Task: estimate the transition-state theory on HSE06-D3(BJ)//r2SCAN+rVV10 result for the reaction O-H* + MoCp2H2 → O-MoH(C5H5)2* + H2 (MoCp2H2 = bis(cyclopentadienyl)dihydridomolybdenum) at a full inhibitor layer of (dimethylamino)trimethylsilane (bound by SiMe3(NMe2) + H* → SiC3H9* + C2H7N; 2.8 per nm²), less one molecule per cell, on non-crystalline SiO$_{2}$ with 4.1 surface OH groups per square nanometer (supercell area 1.45 nm², p$_{gas}$ = 10 Pa) (remark: not checked against measurements; a spectator ligand has slipped on or left its metal; one patch of a glass that a learned potential made; the slab has a lower form; with estimated vibrations).
Answer: log10 of the net rate per site in s⁻¹, ignoring competing reactions (150 °C) -23.2, log10 of the net rate per site in s⁻¹, ignoring competing reactions (250 °C) -18.8 and log10 of the net rate per site in s⁻¹, ignoring competing reactions (350 °C) -15.9

Q: What does transition-state theory on r2SCAN+rVV10 give for the reaction Si-H* + PH3 → Si-PH2* + H2 on silicon (100) surface, 2×1 dimer reconstruction, with one hydrogen atom on each dimer atom (supercell area 1.18 nm², p$_{gas}$ = 10 Pa) (remark: this method missed its lab check on sticking probabilities; with estimated vibrations)?
A: The log10 of the net rate per site in s⁻¹, ignoring competing reactions (150 °C) is -21.5, the log10 of the net rate per site in s⁻¹, ignoring competing reactions (250 °C) is -17.2, the log10 of the net rate per site in s⁻¹, ignoring competing reactions (350 °C) is -14.2 and the log10 of the net rate per site in s⁻¹, ignoring competing reactions (450 °C) is -12.0.

Task: estimate the transition-state theory on r2SCAN+rVV10 result for the reaction Ru(tmm)(CO)3 → Ru(tmm)(CO)2* + CO* (Ru(tmm)(CO)3 = tricarbonyl(trimethylenemethane)ruthenium) at a full inhibitor layer of hexanethiol (bound by HexSH → C6H13S* + ½ H2; 5.7 per nm²) on pristine Ru(0001) (supercell area 1.57 nm², p$_{gas}$ = 10 Pa) (remark: not checked against measurements; a higher saddle may lie on the way; a spectator ligand has slipped on or left its metal; the inhibitors move aside, over an unknown barrier; the product can fall back, so it assumes a further step that takes 1 s; with estimated vibrations).
Answer: log10 of the net rate per site in s⁻¹, ignoring competing reactions (150 °C) -25.6, log10 of the net rate per site in s⁻¹, ignoring competing reactions (250 °C) -23.5 and log10 of the net rate per site in s⁻¹, ignoring competing reactions (350 °C) -22.0

Q: What does transition-state theory on optB88-vdW//r2SCAN+rVV10 give for the reaction C4H10O3P* + H* → BuPO3H2 at a full inhibitor layer of butylphosphonic acid (bound by BuPO3H2 + OH* → PC4H10O3* + H2O; 5.4 per nm²) on amorphous Al2O3 with 7.2 OH per nm² (1.11 nm² cell) (remark: r2SCAN+rVV10 missed its lab check on layers' densities and losses; a higher saddle may lie on the way; one patch of a glass that a learned potential made; other bonds change too; the loss may only thin the layer; the slab has a lower form)?
A: The log10 of the net rate per site in s⁻¹, ignoring competing reactions (150 °C) is 0.5, the log10 of the net rate per site in s⁻¹, ignoring competing reactions (250 °C) is 2.9, the log10 of the net rate per site in s⁻¹, ignoring competing reactions (350 °C) is 4.5 and the log10 of the net rate per site in s⁻¹, ignoring competing reactions (450 °C) is 5.7.

Q: What does transition-state theory on rev-vdW-DF2//r2SCAN+rVV10 give for the reaction Hf(NO3)4 → HfN4O12* (with its ring open) at a full inhibitor layer of bis(dimethylamino)dimethylsilane (bound by SiMe2(NMe2)2 → SiC4H12N* + C2H6N*; 1.3 per nm²), less one molecule per cell, on pristine W(110) (supercell area 1.48 nm², p$_{gas}$ = 10 Pa) (remark: not checked against measurements; a product has no bond to the surface, and might desorb; an upper limit; other bonds change too; with estimated vibrations)?
A: The log10 of the net rate per site in s⁻¹, ignoring competing reactions (150 °C) is 4.1, the log10 of the net rate per site in s⁻¹, ignoring competing reactions (250 °C) is 4.0 and the log10 of the net rate per site in s⁻¹, ignoring competing reactions (350 °C) is 4.0.

Q: What does transition-state theory on optB88-vdW//r2SCAN+rVV10 give for the reaction C11H19O2* + H* → Hthd at a full inhibitor layer of 2,2,6,6-tetramethyl-3,5-heptanedione (enol) (bound by Hthd + OH* → C11H19O2* + H2O; 1.7 per nm²) on non-crystalline HfO$_{2}$ with 6.7 surface OH groups per square nanometer (A = 1.19 nm² per cell) (remark: r2SCAN+rVV10 missed its lab check on layers' densities and losses; one patch of a glass that a learned potential made)?
A: The log10 of the net rate per site in s⁻¹, ignoring competing reactions (150 °C) is -6.6, the log10 of the net rate per site in s⁻¹, ignoring competing reactions (250 °C) is -1.7, the log10 of the net rate per site in s⁻¹, ignoring competing reactions (350 °C) is 1.6 and the log10 of the net rate per site in s⁻¹, ignoring competing reactions (450 °C) is 3.9.

Q: What does transition-state theory on ωB97M-V//r2SCAN+rVV10 give for the reaction O-H* + MoO2(acac)2 → O-MoO(OH)(acac)2* (MoO2(acac)2 = bis(acetylacetonato)dioxomolybdenum) on beta-Si$_{3}$N$_{4}$ (0001) with 6.0 OH and 6.0 NH groups per nm² (supercell area 1.50 nm², p$_{gas}$ = 10 Pa) (remark: r2SCAN+rVV10 missed its lab check on sticking probabilities; a higher saddle may lie on the way; an unconfirmed saddle; from a constrained structure, not a true saddle; the product can fall back, so it assumes a further step that takes 1 s; the slab has a lower form; with estimated vibrations)?
A: The log10 of the net rate per site in s⁻¹, ignoring competing reactions (150 °C) is -9.6, the log10 of the net rate per site in s⁻¹, ignoring competing reactions (250 °C) is -10.6, the log10 of the net rate per site in s⁻¹, ignoring competing reactions (350 °C) is -11.5 and the log10 of the net rate per site in s⁻¹, ignoring competing reactions (450 °C) is -12.2.

Q: What does transition-state theory on optB88-vdW//r2SCAN+rVV10 give for the reaction Ru(acac)2(CO)2 → Ru(acac)2(CO)* + CO (Ru(acac)2(CO)2 = bis(acetylacetonato)dicarbonylruthenium) on Cu$_{2}$O(100) model of the Cu native oxide, with 5.6 bridging OH sites per nm² (supercell area 1.43 nm², p$_{gas}$ = 10 Pa) (remark: r2SCAN+rVV10 missed its lab check on sticking probabilities; with estimated vibrations)?
A: The log10 of the net rate per site in s⁻¹, ignoring competing reactions (150 °C) is -8.8, the log10 of the net rate per site in s⁻¹, ignoring competing reactions (250 °C) is -7.8, the log10 of the net rate per site in s⁻¹, ignoring competing reactions (350 °C) is -7.1 and the log10 of the net rate per site in s⁻¹, ignoring competing reactions (450 °C) is -6.6.

Q: What does transition-state theory on rev-vdW-DF2//r2SCAN+rVV10 give for the reaction Ru(tmm)(CO)3 → Ru(tmm)(CO)2* + CO* (Ru(tmm)(CO)3 = tricarbonyl(trimethylenemethane)ruthenium) at a full inhibitor layer of ethanethiol (bound by EtSH → C2H5S* + ½ H2; 6.1 per nm²), less one molecule per cell, on pristine Cu(111) (supercell area 1.48 nm², p$_{gas}$ = 10 Pa) (remark: not checked against measurements; a surface atom is drawn up, over an unknown barrier; from a constrained structure, not a true saddle; the product can fall back, so it assumes a further step that takes 1 s; with estimated vibrations)?
A: The log10 of the net rate per site in s⁻¹, ignoring competing reactions (150 °C) is -25.5, the log10 of the net rate per site in s⁻¹, ignoring competing reactions (250 °C) is -23.2 and the log10 of the net rate per site in s⁻¹, ignoring competing reactions (350 °C) is -21.5.

Q: What does transition-state theory on optB88-vdW//r2SCAN+rVV10 give for the reaction Mo(PhEt)2 → C16H19Mo* + H* (by C-H scission; Mo(PhEt)2 = bis(ethylbenzene)molybdenum) at a full inhibitor layer of butanethiol (bound by BuSH → C4H9S* + ½ H2; 5.9 per nm²), less one molecule per cell, on bare Mo(110) (1.54 nm² cell, gas at 10 Pa) (remark: not checked against measurements; a structure isn't fully relaxed; an unconfirmed saddle; assumes that the H is carried off; with estimated vibrations)?
A: The log10 of the net rate per site in s⁻¹, ignoring competing reactions (150 °C) is -11.9, the log10 of the net rate per site in s⁻¹, ignoring competing reactions (250 °C) is -10.1 and the log10 of the net rate per site in s⁻¹, ignoring competing reactions (350 °C) is -8.8.

Q: What does transition-state theory on r2SCAN+rVV10 give for the reaction Ru(tmm)(CO)3 → C7H5O3Ru* + H* (by C-H scission; Ru(tmm)(CO)3 = tricarbonyl(trimethylenemethane)ruthenium) at a full inhibitor layer of 3-hexyne (bound by hexyne → C6H9* + ½ H2; 3.4 per nm²) on bare Co(0001) (1.47 nm² cell, gas at 10 Pa) (remark: not checked against measurements; assumes that the H is carried off; from a constrained structure, not a true saddle; the top may be a constrained point on the way into the layer; with estimated vibrations)?
A: The log10 of the net rate per site in s⁻¹, ignoring competing reactions (150 °C) is -24.4, the log10 of the net rate per site in s⁻¹, ignoring competing reactions (250 °C) is -20.2 and the log10 of the net rate per site in s⁻¹, ignoring competing reactions (350 °C) is -17.3.

Q: What does transition-state theory on HSE06-D3(BJ)//r2SCAN+rVV10 give for the reaction Ru(CO)3(tmm·H)* + H2 → Ru(CO)2(tmm·H)(H2)* + CO on a-TiO$_{2}$ (4.1 OH/nm²) after the reaction O-H* + Ru(tmm)(CO)$_{3}$ → O-Ru(CO)$_{3}$(tmm·H)* (supercell area 1.46 nm², p$_{gas}$ = 10 Pa) (remark: not checked against measurements; a lower path may exist; one patch of a glass that a learned potential made; with estimated vibrations)?
A: The log10 of the net rate per site in s⁻¹, ignoring competing reactions (150 °C) is -13.4, the log10 of the net rate per site in s⁻¹, ignoring competing reactions (250 °C) is -10.2, the log10 of the net rate per site in s⁻¹, ignoring competing reactions (350 °C) is -8.0 and the log10 of the net rate per site in s⁻¹, ignoring competing reactions (450 °C) is -6.4.

Q: What does transition-state theory on optB88-vdW//r2SCAN+rVV10 give for the reaction Ru(dmbd)(CO)3 → Ru(dmbd)(CO)2* + CO* (Ru(dmbd)(CO)3 = tricarbonyl(2,3-dimethylbutadiene)ruthenium) on bare Pt(111) (1.07 nm² cell, gas at 10 Pa) (remark: r2SCAN+rVV10 missed its lab check on sticking probabilities; its electronic state is in doubt; the adsorbed molecule has a nearly broken bond)?
A: The log10 of the net rate per site in s⁻¹, ignoring competing reactions (150 °C) is 4.2, the log10 of the net rate per site in s⁻¹, ignoring competing reactions (250 °C) is 4.1, the log10 of the net rate per site in s⁻¹, ignoring competing reactions (350 °C) is 4.1 and the log10 of the net rate per site in s⁻¹, ignoring competing reactions (450 °C) is 4.1.

Q: What does transition-state theory on rev-vdW-DF2//r2SCAN+rVV10 give for the reaction Ru(dmbd)(CO)3 → Ru(dmbd)(CO)2* + CO (Ru(dmbd)(CO)3 = tricarbonyl(2,3-dimethylbutadiene)ruthenium) on amorphous MoO$_{3}$ with 4.1 × 10¹⁴ OH/cm² (model of Mo native oxide) (supercell area 1.46 nm², p$_{gas}$ = 10 Pa) (remark: this method missed its lab check on sticking probabilities; an approximate top, which may be no true saddle; an electron probably moves on adsorption; its electronic state is in doubt; one patch of a glass that a learned potential made)?
A: The log10 of the net rate per site in s⁻¹, ignoring competing reactions (150 °C) is -5.6, the log10 of the net rate per site in s⁻¹, ignoring competing reactions (250 °C) is -4.8, the log10 of the net rate per site in s⁻¹, ignoring competing reactions (350 °C) is -4.2 and the log10 of the net rate per site in s⁻¹, ignoring competing reactions (450 °C) is -3.8.

Task: estimate the transition-state theory on rev-vdW-DF2//r2SCAN+rVV10 result for the reaction Mo(NMe2)4 → Mo(NMe2)3* + NMe2* (with further changes of bonds; Mo(NMe2)4 = tetrakis(dimethylamido)molybdenum) on wurtzite-structure (B4) CoO(0001) with 5.7 bridging OH per nm², standing in for the native oxide of cobalt (supercell area 1.40 nm², p$_{gas}$ = 10 Pa) (remark: this method missed its lab check on sticking probabilities; an electron probably moves on adsorption; includes a rearrangement of the surface; its electronic state is in doubt; other bonds change too; the product can fall back, so it assumes a further step that takes 1 s; this method nearly closes the oxide's gap; with estimated vibrations).
Answer: log10 of the net rate per site in s⁻¹, ignoring competing reactions (150 °C) 4.2, log10 of the net rate per site in s⁻¹, ignoring competing reactions (250 °C) 4.1, log10 of the net rate per site in s⁻¹, ignoring competing reactions (350 °C) 3.0 and log10 of the net rate per site in s⁻¹, ignoring competing reactions (450 °C) 0.2